| crystal | system | functional | remark | energy relative to the wurtzite phase [meV per formula unit] |
|---|---|---|---|---|
| zinc-blende-type AlN alloyed with Mg and Si at cation fractions of 16.7% and 16.7%, respectively | 0 GPa, Al32Mg8Si8N48 quasirandom supercell, single configuration | PBEsol | not checked against measurements | 22.4 |